Simulation summary

Crystal	Symmetry	Method	Result
Pd7Sn3	C2/m, no. 12	DFT-r2SCAN	interband imaginary permittivity ε″ at 3 eV 9.7; interband imaginary permittivity ε″ at 5 eV 7.0
ZrTa4S8	P63/mmc	DFT-r2SCAN	interband imaginary permittivity ε″ at 0.5 eV 3.7; interband imaginary permittivity ε″ at 0.75 eV 6.5; interband imaginary permittivity ε″ at 1 eV 9.2; interband imaginary permittivity ε″ at 1.25 eV 8.0; interband imaginary permittivity ε″ at 1.5 eV 9.8; interband imaginary permittivity ε″ at 2 eV 9.5
HfIrPtZn	I-4m2, no. 119	DFT-r2SCAN	interband imaginary permittivity ε″ at 0.5 eV 16; interband imaginary permittivity ε″ at 0.75 eV 10; interband imaginary permittivity ε″ at 1 eV 11; interband imaginary permittivity ε″ at 1.25 eV 11; interband imaginary permittivity ε″ at 1.5 eV 16; interband imaginary permittivity ε″ at 2 eV 19
BBi2Sc4	I4/mmm, no. 139	DFT-r2SCAN	interband imaginary permittivity ε″ at 3 eV 16; interband imaginary permittivity ε″ at 5 eV 8.7
Mg2AuGa	Fm-3m	DFT-r2SCAN	interband imaginary permittivity ε″ at 0.5 eV 70; interband imaginary permittivity ε″ at 0.75 eV 97; interband imaginary permittivity ε″ at 1 eV 54; interband imaginary permittivity ε″ at 1.25 eV 24; interband imaginary permittivity ε″ at 1.5 eV 14; interband imaginary permittivity ε″ at 2 eV 6.0
IrPtRhTi	Pmmm, no. 47	DFT-r2SCAN	interband imaginary permittivity ε″ at 0.5 eV 13; interband imaginary permittivity ε″ at 0.75 eV 21; interband imaginary permittivity ε″ at 1 eV 37; interband imaginary permittivity ε″ at 1.25 eV 34; interband imaginary permittivity ε″ at 1.5 eV 31; interband imaginary permittivity ε″ at 2 eV 49
MgRu3Y2	P6_3/mmc, no. 194	DFT-r2SCAN	interband imaginary permittivity ε″ at 0.5 eV 55; interband imaginary permittivity ε″ at 0.75 eV 51; interband imaginary permittivity ε″ at 1 eV 42; interband imaginary permittivity ε″ at 1.25 eV 36; interband imaginary permittivity ε″ at 1.5 eV 31; interband imaginary permittivity ε″ at 2 eV 22
Mg9Pd2Y3	Immm, no. 71	DFT-r2SCAN	interband imaginary permittivity ε″ at 3 eV 8.1; interband imaginary permittivity ε″ at 5 eV 5.0
Au4SrZn	C2/m, no. 12	DFT-r2SCAN	interband imaginary permittivity ε″ at 0.5 eV 93; interband imaginary permittivity ε″ at 0.75 eV 59; interband imaginary permittivity ε″ at 1 eV 38; interband imaginary permittivity ε″ at 1.25 eV 34; interband imaginary permittivity ε″ at 1.5 eV 25; interband imaginary permittivity ε″ at 2 eV 13
As2Si2Y5	Cmce, no. 64	DFT-r2SCAN	interband imaginary permittivity ε″ at 3 eV 10; interband imaginary permittivity ε″ at 5 eV 10
Cu2TeY5	I4/mcm, no. 140	DFT-r2SCAN	interband imaginary permittivity ε″ at 3 eV 7.2; interband imaginary permittivity ε″ at 5 eV 7.3
B4Ni5Sr2	C2/m, no. 12	DFT-r2SCAN	interband imaginary permittivity ε″ at 3 eV 8.4; interband imaginary permittivity ε″ at 5 eV 5.2
CoNi3	Pmm2, no. 25	DFT-r2SCAN	interband imaginary permittivity ε″ at 0.5 eV 60; interband imaginary permittivity ε″ at 0.75 eV 39; interband imaginary permittivity ε″ at 1 eV 32; interband imaginary permittivity ε″ at 1.25 eV 37; interband imaginary permittivity ε″ at 1.5 eV 35; interband imaginary permittivity ε″ at 2 eV 26
Nb3Pt2Ti3	R32, no. 155	DFT-r2SCAN	interband imaginary permittivity ε″ at 0.5 eV 84; interband imaginary permittivity ε″ at 0.75 eV 57; interband imaginary permittivity ε″ at 1 eV 57; interband imaginary permittivity ε″ at 1.25 eV 59; interband imaginary permittivity ε″ at 1.5 eV 50; interband imaginary permittivity ε″ at 2 eV 38
Bi2Co2Hf7	Imm2, no. 44	DFT-r2SCAN	interband imaginary permittivity ε″ at 3 eV 16; interband imaginary permittivity ε″ at 5 eV 11
P4SeY5	Immm, no. 71	DFT-r2SCAN	interband imaginary permittivity ε″ at 3 eV 8.5; interband imaginary permittivity ε″ at 5 eV 8.7
Na2OSb2Sc2	I4/mmm, no. 139	DFT-r2SCAN	interband imaginary permittivity ε″ at 0.5 eV 7.4; interband imaginary permittivity ε″ at 0.75 eV 6.6; interband imaginary permittivity ε″ at 1 eV 6.4; interband imaginary permittivity ε″ at 1.25 eV 5.8; interband imaginary permittivity ε″ at 1.5 eV 5.6; interband imaginary permittivity ε″ at 2 eV 7.5
IrNi3Si4Y2	P-4m2, no. 115	DFT-r2SCAN	interband imaginary permittivity ε″ at 0.5 eV 32; interband imaginary permittivity ε″ at 0.75 eV 27; interband imaginary permittivity ε″ at 1 eV 26; interband imaginary permittivity ε″ at 1.25 eV 22; interband imaginary permittivity ε″ at 1.5 eV 19; interband imaginary permittivity ε″ at 2 eV 15
LaY3	P6_3/mmc, no. 194	DFT-r2SCAN	interband imaginary permittivity ε″ at 0.5 eV 38; interband imaginary permittivity ε″ at 0.75 eV 42; interband imaginary permittivity ε″ at 1 eV 39; interband imaginary permittivity ε″ at 1.25 eV 26; interband imaginary permittivity ε″ at 1.5 eV 22; interband imaginary permittivity ε″ at 2 eV 19
B2BiHf3	P6_3/mmc, no. 194	DFT-r2SCAN	interband imaginary permittivity ε″ at 0.5 eV 28; interband imaginary permittivity ε″ at 0.75 eV 28; interband imaginary permittivity ε″ at 1 eV 35; interband imaginary permittivity ε″ at 1.25 eV 34; interband imaginary permittivity ε″ at 1.5 eV 31; interband imaginary permittivity ε″ at 2 eV 21
Pt2AgIn4	R-3m	DFT-r2SCAN	interband imaginary permittivity ε″ at 0.5 eV 88; interband imaginary permittivity ε″ at 0.75 eV 64; interband imaginary permittivity ε″ at 1 eV 34; interband imaginary permittivity ε″ at 1.25 eV 21; interband imaginary permittivity ε″ at 1.5 eV 15; interband imaginary permittivity ε″ at 2 eV 10
NbIr6Zn5	Cmmm	DFT-r2SCAN	interband imaginary permittivity ε″ at 3 eV 21; interband imaginary permittivity ε″ at 5 eV 8.4
Ga16Rh7Sc6	Fm-3m, no. 225	DFT-r2SCAN	interband imaginary permittivity ε″ at 0.5 eV 78; interband imaginary permittivity ε″ at 0.75 eV 69; interband imaginary permittivity ε″ at 1 eV 46; interband imaginary permittivity ε″ at 1.25 eV 30; interband imaginary permittivity ε″ at 1.5 eV 19; interband imaginary permittivity ε″ at 2 eV 18
Ag3Ga5	Imm2, no. 44	DFT-r2SCAN	interband imaginary permittivity ε″ at 0.5 eV 199; interband imaginary permittivity ε″ at 0.75 eV 107; interband imaginary permittivity ε″ at 1 eV 60; interband imaginary permittivity ε″ at 1.25 eV 43; interband imaginary permittivity ε″ at 1.5 eV 35; interband imaginary permittivity ε″ at 2 eV 21
Pt3Ta	P6_3/mmc, no. 194	DFT-r2SCAN	interband imaginary permittivity ε″ at 0.5 eV 18; interband imaginary permittivity ε″ at 0.75 eV 21; interband imaginary permittivity ε″ at 1 eV 28; interband imaginary permittivity ε″ at 1.25 eV 29; interband imaginary permittivity ε″ at 1.5 eV 32; interband imaginary permittivity ε″ at 2 eV 23
Ge2IrLa6	P-62m, no. 189	DFT-r2SCAN	interband imaginary permittivity ε″ at 3 eV 15; interband imaginary permittivity ε″ at 5 eV 6.7
Mg2Pt9Ga	P4/mmm	DFT-r2SCAN	interband imaginary permittivity ε″ at 3 eV 14; interband imaginary permittivity ε″ at 5 eV 6.1
F2NiTe	R-3m, no. 166	r²SCAN+U+rVV10	interband imaginary permittivity ε″ at 0.5 eV 0.00; interband imaginary permittivity ε″ at 0.75 eV 0.00; interband imaginary permittivity ε″ at 1 eV 0.00; interband imaginary permittivity ε″ at 1.25 eV 0.00; interband imaginary permittivity ε″ at 1.5 eV 0.02; interband imaginary permittivity ε″ at 2 eV 0.20
RhRuTiZn	P4mm, no. 99	DFT-r2SCAN	interband imaginary permittivity ε″ at 3 eV 22; interband imaginary permittivity ε″ at 5 eV 11
Cu2SiTe4	I-42m, no. 121	r²SCAN+rVV10	interband imaginary permittivity ε″ at 0.5 eV 58; interband imaginary permittivity ε″ at 0.75 eV 24; interband imaginary permittivity ε″ at 1 eV 14; interband imaginary permittivity ε″ at 1.25 eV 6.3; interband imaginary permittivity ε″ at 1.5 eV 2.5; interband imaginary permittivity ε″ at 2 eV 2.3
CoTi2	Cmcm, no. 63	DFT-r2SCAN	interband imaginary permittivity ε″ at 3 eV 21; interband imaginary permittivity ε″ at 5 eV 8.4
GeRh4TiZn2	P4/mmm, no. 123	DFT-r2SCAN	interband imaginary permittivity ε″ at 3 eV 22; interband imaginary permittivity ε″ at 5 eV 9.2